Computed values

Compound; Symmetry; System; Functional; Lattice thermal conductivity along the c axis at 300 K (BTE, HSE06) [W/(m·K)]; expt.
AgBe3AlO5; No. 160; temperature: 300; DFT-HSE06; 15.67; -
indium arsenide; -; temperature: 300; DFT-HSE06; 27.98; thermal conductivity 0.26 W/(cm K) (300 K)
PaBO4; I41/amd; temperature: 300; DFT-HSE06; 14.48; -
RbLaSiO4; No. 19; temperature: 300; DFT-HSE06; 1.45; -
ZnGaRhO4; No. 74; temperature: 300; DFT-HSE06; 34.69; -
Mg2SeS; No. 115; temperature: 300; DFT-HSE06; 17.38; -
Be2SeS; No. 115; temperature: 300; DFT-HSE06; 67.32; -
TaNbO4; C2/m; temperature: 300; DFT-HSE06; 9.78; -
Ba3Lu2Y2O9; No. 146; temperature: 300; DFT-HSE06; 1.55; -
HgBeSe2; No. 122; temperature: 300; DFT-HSE06; 1.96; -
zinc-blende ZnSe; F-43m; temperature: 300; DFT-HSE06; 19.20; thermal conductivity 0.19 W/(cm K) (300 K, lattice part)
Rh2WO6; P-31m; temperature: 300; DFT-HSE06; 28.72; -